Simulation summary

Ca1 P2 Zn2 in P-3m1, ε_biax = -1% in the (0001) plane by PET-MAD-S 1.6 (machine-learned potential) => energy difference ΔE with respect to the unstrained lattice 1.935 meV/atom, average of the two in-plane principal stresses (tension taken as positive) -1.666 GPa
Se4 Sn1 V1, two-dimensional structure, uniaxially strained by +2% along a shortest lattice vector, transverse dimensions unchanged by PET-OMat-S (machine-learned potential) => energy difference ΔE with respect to the unstrained lattice 2.236 meV/atom, uniaxial membrane stress (negative in compression) 0.875 N/m
N4 Ti1 Zr3 in R-3m, [1-100], [0001] shear strain component = +5.4% by PET-OMat-S (machine-learned potential) => energy difference ΔE with respect to the unstrained lattice 16.50 meV/atom, shear stress component 8.423 GPa
TaIrSi2 in Pmn21, -3% biaxial strain in the (001) plane by PET-OMat-S (machine-learned potential) => energy difference ΔE with respect to the unstrained lattice 28.71 meV/atom, average of the two in-plane principal stresses (tension taken as positive) -10.66 GPa
Cd1 Mg1 Te3 Zn1 in P3m1, ε_biax = +0.5% in the (0001) plane by SevenNet-l3i5 (machine-learned potential) => energy difference ΔE with respect to the unstrained lattice 0.348 meV/atom, average of the two in-plane principal stresses (tension taken as positive) 0.334 GPa
silver tantalate in Pm-3m, ε_biax = -2% in the (001) plane by DFT-PBEsol => energy difference ΔE with respect to the unstrained lattice 17.50 meV/atom, average of the two in-plane principal stresses (tension taken as positive) -11.48 GPa
As3 In4 Sb1 in P3m1, ε_biax = -0.8% in the (0001) plane by DFT-PBE => energy difference ΔE with respect to the unstrained lattice 1.201 meV/atom, average of the two in-plane principal stresses (tension taken as positive) -0.783 GPa
PbZnTe2, sheet, +0.5% biaxial strain in its plane by DFT-PBE => energy difference ΔE with respect to the unstrained lattice 0.342 meV/atom, average in-plane stress (tensile positive) 0.305 N/m
YScGaN3 in P3m1, -3% biaxial strain in the (0001) plane by PET-OMAD-S (machine-learned potential) => energy difference ΔE with respect to the unstrained lattice 29.80 meV/atom, average of the two in-plane principal stresses (tension taken as positive) -14.64 GPa
Ge1 Ru2 Si1 in P21, +1.6% strain applied along the [001] axis by DFT-PBEsol => energy difference ΔE with respect to the unstrained lattice 1.718 meV/atom, tension-positive uniaxial stress 2.576 GPa
zinc oxide, [0001] axis strained by +2%, remaining dimensions unchanged by Tersoff (force field) => energy difference ΔE with respect to the unstrained lattice 3.197 meV/atom, tension-positive uniaxial stress 4.333 GPa
Cd1 Mg1 O4 Zn2 in P3m1, ε_biax = -2.25% in the (0001) plane by DFT-PBEsol => energy difference ΔE with respect to the unstrained lattice 7.457 meV/atom, average of the two in-plane principal stresses (tension taken as positive) -4.071 GPa
Ge1 Ni2 Si1 Ti2 in P21/m, ε_biax = +0.5% in the (010) plane by DFT (LDA) => energy difference ΔE with respect to the unstrained lattice 0.610 meV/atom, average of the two in-plane principal stresses (tension taken as positive) 1.515 GPa
HfV3Si8 in Amm2, -0.75% uniaxial strain along [001] by PET-OMat-S (machine-learned potential) => energy difference ΔE with respect to the unstrained lattice 0.408 meV/atom, tension-positive uniaxial stress -1.263 GPa
Mo3 Re1 S8 in Pmm2, ε_biax = +2% in the (010) plane by PBE+D3(BJ) => energy difference ΔE with respect to the unstrained lattice 9.047 meV/atom, average of the two in-plane principal stresses (tension taken as positive) 4.073 GPa
As2 Ba1 Zn2 in Pnma, -1.5% strain applied along the [100] axis by PET-OMAD-S+D3(BJ) (machine-learned potential) => energy difference ΔE with respect to the unstrained lattice 0.925 meV/atom, tension-positive uniaxial stress -0.907 GPa